According to HSE, Mg on Hf's site next to Ta on Hf's site in HfO2 (space group Pca21) (charge -2, spin 1/2, about C1 symmetry, nucleus: Hf with 7 O at 1.98 to 2.27 Å, 3.88 Å from the atom with the most spin) (remark: hardly checked against measurements for such a metal; the electron may be partly the host's own; the isotropic part lacks core polarization) has an isotropic component of the ¹⁷⁷Hf hyperfine tensor of 6.10 MHz and a ¹⁷⁷Hf anisotropic hyperfine parameter b (A∥ = a + 2b) of 0.49 MHz. According to RPBE//rev-vdW-DF2, the reaction CuCl* → Cu* + Cl* on Al-terminated θ-CuAl2(001) precovered with 19.2 H per nm² (surface cell area 1.46 nm²) (remark: the surface itself rearranges; the barrier may be too high, as the path starts above the reactants' lowest state; the saddle has no imaginary mode on a rigid slab; the layer rearranges into a higher form than its reference, and a lower one may exist; the saddle is mainly another motion than the bond's breaking) has a reverse activation energy relative to the separately adsorbed products of 0.84 eV. At the HSE level, Si-site Mg neighboring Si-site Mg (MgSi–MgSi) in 4H-silicon carbide (space group P63mc) (4H polytype, charge 0, spin 2, on the hexagonal site of Si and the quasi-cubic site of Si, about C1 symmetry, nucleus: C with 3 Si at 1.82 to 1.84 Å and 1 Mg at 2.08 Å, 3.21 Å from the atom with the most spin) (remark: a state with opposed spins is lower; the ground state is unsure) shows an isotropic HFCC for ¹³C of 7.07 MHz, a ¹³C anisotropic hyperfine parameter b (A∥ = a + 2b) of 4.69 MHz, a spin density integrated over the atom's Voronoi cell of 0.198 electrons, a local s-channel spin population (PAW-sphere projection) of 0.008 electrons and a l = 1 component of the spin population in the atom's PAW sphere of 0.112 electrons. According to r²SCAN, Hf-site Si neighboring Hf-site Sr (SiHf–SrHf) in ordered Hf0.5Zr0.5O2 (space group Pc) (polar orthorhombic phase, Hf and Zr in alternate (001) planes, charge -2, C1 symmetry, local vibrational mode: the 2nd highest of 3) (remark: its lab check passed, but had no case like this) has a harmonic frequency of 841 cm-1 and a harmonic vibrational frequency with silicon-30 substituted for the defect's silicon-28 atom of 833 cm-1.